[RPBE//rev-vdW-DF2] dissociation of adsorbed CH2CCH into adsorbed CHCCH and H on Mo(321) (remark: not checked against measurements): reaction energy with each species adsorbed separately = -0.42 eV
[rev-vdW-DF2//r2SCAN+rVV10] clean Cu(111), reaction [CH3S]* + Ru(tmm)(CO)3 → [CH3S]Ru(tmm)(CO)2* + CO (Ru(tmm)(CO)3 = tricarbonyl(trimethylenemethane)ruthenium) at a full inhibitor layer of methanethiol (bound by MeSH → CH3S* + ½ H2; 6.1 per nm²), less one molecule per cell,, 1.48 nm² periodic slab model (remark: not checked against measurements): reaction energy with the products still adsorbed, referenced to the separated reactants = 0.15 eV
[r2SCAN+rVV10] clean Ru(0001), reaction RuO4 → RuO3* + O* at a full inhibitor layer of 1,3-dimethylimidazol-2-ylidene (bound by IMe → C5H7N2* + ½ H2; 3.8 per nm²), 1.57 nm² periodic slab model (remark: not checked against measurements; the inhibitors move aside, over an unknown barrier): reaction energy with the products still adsorbed, referenced to the separated reactants = -3.23 eV
[r2SCAN on r2SCAN+rVV10 geometries] amorphous-phase SiO2, reaction Si-O + HCl → Si-Cl + H-O of one molecule with one Si-O bond, mean of representative bonds, n = 3 (remark: the same calculation in r2SCAN+rVV10 missed its lab check on reaction energies; a learned potential made the glass; at some sites the attacked bond doesn't fully break): reaction energy ΔE referenced to the isolated molecule and the bare glass, negative if favorable = 1.41 eV
[rev-vdW-DF2] H transfer from adsorbed EtCpH to the Rh(111) surface to form adsorbed EtCp, EtCpH: 1-ethylcyclopentadiene (remark: not checked against measurements): reaction energy with each species adsorbed separately = -0.62 eV
[rev-vdW-DF2//r2SCAN+rVV10] Ir(111) with 1.0 F/nm² on the terrace, etch step *IrF2 + *F → IrF3(g) (the Ir is an adatom, and takes F from the terrace), in-plane supercell area: 1.02 nm2 (remark: not checked against measurements): ΔE to the adsorbed final state, prior to desorption = -0.31 eV